Calculated properties

PBEsol run on AlAu₃Zr₂ [P4/mmm, #123] finished: bulk modulus = 148 GPa
AM05 run on InNi₃ [P6₃/mmc, #194], +4.5% biaxial strain in the (11-20) plane, other dimensions held finished: net moment = 0.14 μB/atom
HSE06+D3 run on TeSe2 [C2], -1% uniaxial strain along [010] finished: lowest optical phonon at the zone centre (negative if imaginary) = 96.35 cm⁻¹
r²SCAN run on GaP (gallium phosphide) [P4₂/mnm, #136] finished: elastic Debye temperature = 393.3 K; vs expt.: GaP (sphalerite, F-43m): Debye temperature = 446 K
MACE-MPA-0 (machine-learned potential) run on BaCa3Ir2Ag2N2 [Fmmm] finished: energy of formation = -0.46 eV/atom
HISS+SOC run on LaScSe₂ [P4/mmm, #123] finished: calculated band gap = 0.00 eV
rVV10 run on 2H-tin disulfide [P3̄m1, #164], +0.8% biaxial strain in the (10-10) plane finished: lowest optical phonon at the zone centre (negative if imaginary) = 177.8 cm⁻¹
HSE06 run on Br₆KSr₂Tl [R3, #146] finished: energy of formation = -2.00 eV/atom
HSE06 run on CaLi4P2 [R-3m] finished: energy of formation = -0.93 eV/atom
PET-MAD-S 1.6 (machine-learned potential) run on AlSc₄Zn₃ [R3̄m, #166] (remark: without LO-TO splitting) finished: top optical phonon = 289 cm-1
SevenNet-0 (machine-learned potential) run on Ca₃PbSe₆Sn₂ [C2/m, #12] finished: lowest optical phonon at the zone centre (negative if imaginary) = 23.34 cm⁻¹
PBEsol run on AgAlTe₂ (silver aluminum telluride) [R3̄m, #166], on the lattice of InAlTe2 finished: density of states within about 0.2 eV of the Fermi level = 0.451 states/eV per atom, mean Fermi velocity = 4.392 10⁵ m/s, Drude plasma energy (mean over directions) = 3.025 eV, Drude plasma energy (in the basal plane) = 3.179 eV, Drude plasma energy (along c) = 2.688 eV, resistivity times mean free path, ρλ (mean over directions) = 27.05 10⁻¹⁶ Ω m²
r²SCAN run on AsBr₅ClMgRb [P1, #1] finished: energy of formation = -1.38 eV/atom
r²SCAN run on BGa₃P₄ [R3m, #160], +1% uniaxial strain along [0001] finished: calculated smallest direct gap = 1.044 eV
r2SCAN+D3(BJ) run on YHfNO2 [I212121] finished: mean electron mass = 0.57 m_e
HSE06 run on C₄SiTaV₂ [P3m1, #156] finished: elastic constant C33 = 369.5 GPa, elastic constant C44 = 69.40 GPa, Poisson's ratio (Hill average) = 0.320, longitudinal speed of sound in a polycrystal = 7.328 km/s, transverse speed of sound in a polycrystal = 3.768 km/s, elastic Debye temperature = 555.0 K